Simulation summary

| compound | symmetry | system | theory | remark | hafnium-177 hyperfine interaction tensor eigenvalue closest to zero [MHz] | intermediate-magnitude principal value of the ¹⁷⁷Hf hyperfine tensor [MHz] | largest-magnitude principal value of the ¹⁷⁷Hf hyperfine tensor [MHz] |
|---|---|---|---|---|---|---|---|
| monoclinic HfO2 | P21/c | In on Hf's site next to interstitial H, charge -1, spin 1/2, about C1 symmetry, nucleus: Hf with 7 O at 2.04 to 2.26 Å, 5.65 Å from the atom with the most spin | HSE | hardly checked against measurements for such a metal; this charge is never the stable one; the orbital term is left out, and may be large; the isotropic part lacks core polarization | 15.7 | 16.7 | 17.1 |
| HZO (HfZrO$_{4}$) | Pc | $\mathrm{W_{Hf}}$–$\mathrm{H_{i}}$ complex, polar orthorhombic phase, Hf and Zr in alternate (001) planes, charge -2, spin 1/2, about C1 symmetry, nucleus: Hf with 7 O at 2.03 to 2.31 Å, 3.83 Å from the atom with the most spin | HSE | hardly checked against measurements for such a metal; the isotropic part lacks core polarization | 2.61 | 2.63 | 3.01 |
| tetragonal hafnium silicate (HfSiO$_{4}$) | I4$_{1}$/amd | $\mathrm{Si_{Hf}}$–$\mathrm{Vac_{Hf}}$ complex, charge 0, spin 1, about C1 symmetry, nucleus: Hf with 8 O at 1.99 to 2.37 Å, 2.37 Å from the atom with the most spin | HSE | the isotropic part lacks core polarization | -5.49 | -5.66 | -6.33 |
| α-alumina | R$\bar{3}$c | $\mathrm{Hf_{Al}}$–$\mathrm{N_{O}}$ complex, charge +1, spin 1/2, about C1 symmetry, nucleus: Hf with 5 O at 1.97 to 2.14 Å and 1 N at 2.16 Å, part of the defect, 2.16 Å from the atom with the most spin | HSE | the isotropic part lacks core polarization | 33.7 | 34.5 | 63.7 |